DFT results

We ran rVV10 on Pb6C5Ge [P3m1] and found that its density of states N(E) averaged over approximately EF ± 0.4 eV is 0.215 states/eV per atom.
When SrCaRh3O8 [R3m] is calculated with revPBE, the density of states N(E) averaged over approximately EF ± 0.4 eV is 0.552 states/eV per atom, the spin polarization near the Fermi level is -11.04 % and the highest spin magnetic moment among all atomic sites is 0.163 μ_B.
We ran r²SCAN on Pt7PdGeSi7 [Pm] (uniaxially strained by +1.5% along [001], zero transverse strain) and found that its density of states N(E) averaged over approximately EF ± 0.4 eV is 0.266 states/eV per atom, its ΔE vs. the undeformed cell is 2.802 meV per atom and its uniaxial stress σ (positive in tension) is 3.995 GPa.
We ran r²SCAN on Cu3SSe2 [P4/nmm] and found that its density of states N(E) averaged over approximately EF ± 0.4 eV is 0.733 states/eV per atom.
We ran revTPSS on TiSn3Se8 [P2/m] and found that its density of states N(E) averaged over approximately EF ± 0.4 eV is 0.295 states/eV per atom.
We ran GGA-PBEsol on Th3In5 [Cmcm] and found that its density of states N(E) averaged over approximately EF ± 0.4 eV is 0.542 states/eV per atom.
We ran r²SCAN on Ni5Cu3Al4 [P3m1] (P = 5 GPa) and found that its density of states N(E) averaged over approximately EF ± 0.4 eV is 0.459 states/eV per atom.
When NbWMo2S8 [Pmm2] (+4.5% shear deformation between [100] and [001]) is calculated with r2SCAN+rVV10, the density of states N(E) averaged over approximately EF ± 0.4 eV is 0.270 states/eV per atom.
When InB5P6 [Amm2] is calculated with rev-vdW-DF2, the density of states N(E) averaged over approximately EF ± 0.4 eV is 0.095 states/eV per atom.
We ran GGA-PBEsol on W5Mo2N7 [P-6m2] (uniaxially strained by +2% along [0001], zero transverse strain) and found that its density of states N(E) averaged over approximately EF ± 0.4 eV is 0.536 states/eV per atom, its ΔE vs. the undeformed cell is 8.518 meV per atom and its uniaxial stress σ (positive in tension) is 13.37 GPa.
When Hf3ReS8 [P-6m2] (at 1.5 GPa) is calculated with PBE+D3(BJ) (remark: doubtful), the density of states N(E) averaged over approximately EF ± 0.4 eV is 0.291 states/eV per atom.
We ran revPBE on V3Al2N [P4132] and found that its density of states N(E) averaged over approximately EF ± 0.4 eV is 0.597 states/eV per atom.
We ran GGA-PBE on Cu6SeS5 [P3m1] (+4.5% shear deformation between [0001] and [1-100]) and found that its density of states N(E) averaged over approximately EF ± 0.4 eV is 0.320 states/eV per atom.
When Sr3CdFe2O6 [C2/m] (+1.6% biaxial strain in the (100) plane) is calculated with PW91, the density of states N(E) averaged over approximately EF ± 0.4 eV is 0.277 states/eV per atom, the spin polarization near the Fermi level is -54.29 %, the highest spin magnetic moment among all atomic sites is 3.162 μ_B, the ΔE vs. the undeformed cell is 4.817 meV per atom and the ⟨σ∥⟩ (tension positive) is 3.252 GPa.
When ordered Ta0.5Nb0.5WSe4 [P-6m2] (uniaxially strained by -1% along [11-20]) is calculated with r2SCAN+D3(BJ), the density of states N(E) averaged over approximately EF ± 0.4 eV is 0.353 states/eV per atom, the ΔE vs. the undeformed cell is 1.200 meV per atom and the uniaxial stress σ (positive in tension) is -1.727 GPa.
We ran GGA-PBE on IrCo4Al7 [Pmmm] ((001) in-plane biaxial strain of -1%) and found that its density of states N(E) averaged over approximately EF ± 0.4 eV is 0.622 states/eV per atom, its ΔE vs. the undeformed cell is 3.650 meV per atom and its ⟨σ∥⟩ (tension positive) is -3.884 GPa.
When Cu2CoAl [P-3m1] (uniaxially strained by +1.5% along [0001]) is calculated with r²SCAN, the density of states N(E) averaged over approximately EF ± 0.4 eV is 0.455 states/eV per atom, the highest spin magnetic moment among all atomic sites is 1.998 μ_B, the ΔE vs. the undeformed cell is 2.159 meV per atom and the uniaxial stress σ (positive in tension) is 3.890 GPa.
We ran SCAN on Te [Cmmm] and found that its density of states N(E) averaged over approximately EF ± 0.4 eV is 0.560 states/eV per atom.
We ran GFN1-xTB (tight binding) on WMo2VS8 [Pmm2] (-0.75% biaxial strain in the (100) plane) and found that its density of states N(E) averaged over approximately EF ± 0.4 eV is 0.437 states/eV per atom, its ΔE vs. the undeformed cell is 0.693 meV per atom and its ⟨σ∥⟩ (tension positive) is -0.921 GPa.
We ran WC on NbSi5C3Ge3 [P3m1] and found that its density of states N(E) averaged over approximately EF ± 0.4 eV is 0.290 states/eV per atom.
We ran GGA-PBEsol on BaCuF4 [Cmc21] (uniaxially strained by -1% along [001]) and found that its density of states N(E) averaged over approximately EF ± 0.4 eV is 0.336 states/eV per atom, its ΔE vs. the undeformed cell is 0.388 meV per atom and its uniaxial stress σ (positive in tension) is -0.581 GPa.
We ran LAK on KFe2S6 [Fd-3m] (P = 8 GPa) (remark: not the ground state) and found that its density of states N(E) averaged over approximately EF ± 0.4 eV is 0.584 states/eV per atom, its spin polarization near the Fermi level is -43.83 % and its highest spin magnetic moment among all atomic sites is 2.239 μ_B.
When chalcocyanite (CuSO4) is calculated with GGA-PBEsol, the density of states N(E) averaged over approximately EF ± 0.4 eV is 0.260 states/eV per atom, the spin polarization near the Fermi level is -51.72 % and the highest spin magnetic moment among all atomic sites is 0.640 μ_B. As measured, it has an ordered moment of 0.83 μB (for Cu, 4.2 K).
When CrPt2CoO4 [P-1] ((010) in-plane biaxial strain of +2.4%) is calculated with LDA, the density of states N(E) averaged over approximately EF ± 0.4 eV is 0.380 states/eV per atom and the highest spin magnetic moment among all atomic sites is 2.508 μ_B.